Within BLYP, the (010) facet of orthorhombic W₃SiGe₅ (space group Fmm2, No. 42) (film 21.2 angstroms in thickness) is found to have a work function of 4.0 eV.
A Hf-for-La substitution (Hf_La) (6-fold site) in rhombohedral La₄Ti₃O₁₂ (space group R3̄, No. 148) (substitution level 1/8) was studied in GGA-PBE, where its lattice parameter along the a axis equals 5.562 Å, its unit cell dimension c equals 26.34 Å, its average distance from the dopant site to its 6 nearest neighbors equals 2.138 Å and its volumetric strain based on volume per atom equals -1.387 %.
B replacing Zn in ZnCdSe2 (space group P-4m2, #115) (1 out of 8) was studied in PET-OMAD-S (machine-learned potential), where its energy of substitution equals 2.4 eV.
Within GGA-PBEsol, orthorhombic AuCuIn₈ (space group C222, No. 21) is found to have an average volume per atom of 23 Å³ per atom.
The neutral Pd vacancy (V_Pd) (site 2 of 2) in orthorhombic PdNiGe (space group Pmn2₁, No. 31) (24-atom supercell, referenced to the pure elements) was studied in PET-OMat-S (machine-learned potential), where its defect formation enthalpy ΔH_f equals 0.9 eV.
Within DFT-LDA, the (110) surface of zinc-blende HgSe (space group F-43m) (10.9 Å film) (remark: doubtful: it includes the strain energy of another functional's geometry) is found to have a γ_surf of 0.3 J/m².
Within GGA-PBEsol, the (110) facet of monoclinic Na₂PS₃ (space group C2/m, No. 12) (film 16.7 angstroms in thickness) is found to have an E_vac − E_VBM of 5.0 eV.
The (100) facet of perovskite magnesium metagermanate (space group Pnma, No. 62) (film 10.3 angstroms in thickness) was studied in PBEsol+D3(BJ), where its E_vac − E_VBM equals 6.3 eV.
The (100) facet of FeB-type titanium monosilicide (space group Pnma, No. 62) (film 12.9 angstroms in thickness) was studied in GGA-PBE, where its density of states N(E) averaged over approximately E_F ± 0.2 eV equals 0.534 states/eV per atom.
Within r²SCAN, the (110) facet of orthorhombic ordered W₀.₅Mo₀.₅N (space group Pmm2, No. 25) (film 5.0 angstroms in thickness) is found to have a γ_surf of 1.9 J/m².
rhombohedral LuGaAl₂O₆ (space group R3, No. 146) was studied in MACE-MPA-0 (machine-learned potential), where its bulk modulus B equals 192 GPa.
Within GGA-PBE, the neutral N vacancy (V_N) (site 3 of 4) in orthorhombic W₅MoN₆ (space group Pmm2, No. 25) (24-atom supercell, referenced to the pure elements) is found to have a defect formation enthalpy ΔH_f of 0.0 eV.
Within MACE-MPA-0 (machine-learned potential), an ultrathin sheet of monoclinic ordered Zr₀.₅Ti₀.₅Te₂ (space group P2/m, No. 10) (1 monolayer) (remark: doubtful: it includes the strain energy of another functional's geometry) is found to have a ΔH_f of -0.8 eV atom⁻¹.
Within GGA-PBEsol, orthorhombic ordered GaP₀.₄As₀.₄Sb₀.₂ (space group Imm2, No. 44) is found to have a ΔH_f of -0.3 eV atom⁻¹.
Within GGA-PBEsol, a neutral Te antisite on the Bi site (Te_Bi) in a sheet of SrBiTe₂F (20-atom supercell, referenced to the pure elements) (remark: doubtful: the k-mesh, or the interpolation on it, may be too coarse) is found to have a defect formation enthalpy ΔH_f of 1.1 eV.
CoNiGe2 (space group Pmc21) (under +2% of biaxial strain in the (100) plane (on the ordered crystal's own axes)) was studied in GGA-PBE, where its lattice parameter along the a axis equals 3.316 Å, its b lattice parameter equals 6.062 Å and its unit cell dimension c equals 5.405 Å.